Computed values

tetragonal YZr2Zn in #99 by HSE => average DOS within approximately ±0.2 eV of the Fermi level 0.791 states/eV per atom, Fermi-surface average of vF 2.482 10⁵ m/s